First-principles data

Crystal	Space group	Method	Rigidity modulus [GPa]	Modulus of elasticity in tension [GPa]	Poisson's ratio ν	Density [g/cm³]	Bulk modulus [GPa]	Elastic anisotropy (universal index)	experiment
Al2Sr3Ge2	Immm, #71	r2SCAN meta-GGA	33.1	79.4	0.20	3.87	43.7	0.17	-
Co2SrSi2	Fddd, #70	r2SCAN meta-GGA	42.0	111	0.32	5.12	95.8	1.8	-
SrHf(PO4)2	P-3	r2SCAN meta-GGA	33.0	76.4	0.16	4.60	31.3	3.2	-
MoO3	P63, #173	r2SCAN meta-GGA	52.5	129	0.23	4.89	77.7	0.21	MoO3 (orthorhombic, Pnma): density = 4.69 g/cm³
CrV3(PO4)6	R3	r²SCAN+U	46.6	112	0.21	3.01	63.2	0.70	-
C12H14O2S	P-1, #2	r²SCAN+rVV10	6.6	17.0	0.28	1.43	12.7	1.4	-
Ba4SiP4	P42/nmc	r²SCAN+rVV10	21.3	55.1	0.29	4.22	44.1	0.68	-
C10H11CoNO8	P21, #4	r²SCAN+rVV10	16.9	42.9	0.27	2.06	27.0	2.0	-